First-principles data

[rev-vdW-DF2//r²SCAN+rVV10] clean (100) surface of TiN, reaction [C7H5O2]* + MoCl5 → Cl* + [C7H5O2]MoCl4* at a full inhibitor layer of benzoic acid (bound by PhCOOH → C7H5O2* + ½ H2; 5.6 per nm²), 1.78 nm² surface unit cell (remark: not checked against measurements; from a constrained structure, not a true saddle; its electronic state is in doubt; the adsorbed precursor is ionized, so this holds only at about one per cell): surface reaction barrier starting from the adsorbed state = 9.68 eV
[rev-vdW-DF2//r²SCAN+rVV10] α-cristobalite SiO2(101) surface with a single-silanol density of 4.9 nm⁻², reaction O-H* + Mo(PhEt)2 → O-Mo(PhEt)(PhEt·H)* (Mo(PhEt)2 = bis(ethylbenzene)molybdenum), 1.63 nm² surface unit cell (remark: r2SCAN+rVV10 missed its lab check on barriers; a lower path may exist): surface reaction barrier starting from the adsorbed state = 1.41 eV, ETS relative to the separated reactants = 0.54 eV
[HSE06-D3(BJ)//r²SCAN+rVV10] hydroxylated m-HfO2(-111) (2.3 terminal OH/nm², 2.3 bridging OH/nm²), reaction O-H* + MoF6 → O-MoF5* + HF (with that O pulled off the surface), 1.31 nm² surface unit cell (remark: r2SCAN+rVV10 missed its lab check on barriers; a lower path may exist; includes a rearrangement of the surface; the adsorbed and transition states count from slightly different forms of the surface; the adsorbed molecule has a nearly broken bond): surface reaction barrier starting from the adsorbed state = 0.69 eV